First-principles data

1. Y2MoCrSi2C (Cm): r²SCAN C11 231 GPa, C12 80.4 GPa, C13 65.2 GPa, C22 188 GPa, C23 90.4 GPa, C33 239 GPa
2. VCrC (Fdd2): r²SCAN C44 108 GPa, C55 122 GPa, C66 158 GPa
3. ZrCu4Al8 (I4/mmm): r²SCAN C11 213 GPa, C12 94.3 GPa, C13 70.6 GPa, C33 229 GPa, C44 60.8 GPa, C66 91.5 GPa
4. Ni2CoTe4 (Imma): r²SCAN C11 143 GPa, C12 65.8 GPa, C13 54.3 GPa, C22 137 GPa, C23 62.3 GPa, C33 146 GPa
5. GeO (Pmn21): r2SCAN+rVV10 C44 22.4 GPa, C55 56.1 GPa, C66 10.4 GPa
6. Sr2AgGe3 (Fmmm): r²SCAN C11 137 GPa, C12 18.3 GPa, C13 41.1 GPa, C22 82.0 GPa, C23 17.5 GPa, C33 141 GPa
7. TaRuAu (I4mm): r²SCAN C11 298 GPa, C12 247 GPa, C13 168 GPa, C33 280 GPa, C44 107 GPa, C66 160 GPa
8. ScTa3Mn8 (Cm): r²SCAN C46 1.1 GPa